DFT results

With BLYP+U, we obtain for LiLa2FeO6 [R-3] (remark: not the ground state) a maximum local spin moment of 2.800 μB.
Calculations on PtU [Cmcm, orthorhombic] with hybrid DFT (HSE06) (remark: doubtful: this method may have relaxed the cell to another structure than the given one) yield a maximum local spin moment of 1.205 μB.
Calculations on BiMnO₄ [I4₁/amd, tetragonal] with DFT (r2SCAN) yield a maximum local spin moment of 1.608 μB.
With hybrid DFT (HSE06), we obtain for the (010) surface of BiMoO₄ [Pnc2, orthorhombic] (5.4 Å thick layer) a maximum local spin moment of 0.732 μB.
Calculations on Mo replacing Cu in CuO [P4₂/mmc, tetragonal] (1 out of 16) with hybrid DFT (HSE06) yield a maximum local spin moment of 1.840 μB.
With DD-r2SCANH, we obtain for In replacing Pb in Pb₂BaC₂O₆F₂ [R3̄m, rhombohedral] (1 out of 8) (remark: doubtful: the result may have an error that comes from the set-up or the analysis) a maximum local spin moment of 0.195 μB.
Calculations on Sr4MoAlO8 [Cmmm] with DFT (PBEsol) (remark: doubtful: differences from other cells or methods may come from unequal k-meshes, smearings or other settings) yield a maximum local spin moment of 0.534 μB.
Calculations on the (010) surface of monoclinic NiMnLa₂O₆ (8.1 Å thick layer) with HSEsol yield a maximum local spin moment of 2.796 μB.